Simulation summary

Ga2 P1 Ti6 [P-62m, No. 189] / r2SCAN / basal-plane resistivity due to electron-phonon scattering at 300 K: 110.0 μΩ-cm / phonon-limited resistivity along the c axis at 300 K: 18.63 μΩ-cm / electron-phonon coupling strength λ: 0.366 / electron MFP at 300 K: 4.741 nm
Ga4Se3S5 [P1], -2.4% biaxial strain in the (001) plane / LDA / mean atomic volume: 21.0 Å³ per atom
Al4 Ni1 Pt1 Rh2 [R-3m, No. 166], under +1.5% shear between [1-100] and [0001] / MACE-MPA-0 (machine-learned potential) / lowest Γ-point phonon frequency excluding acoustic modes (imaginary reported as negative): 86.63 cm-1
Lu3 N4 Zr2 [P-3m1, No. 164], constrained to the Y3Zr2N4 lattice / r2SCAN / mean NN distance: 2.351 Å / mean first-shell distance at the Lu site: 2.378 Å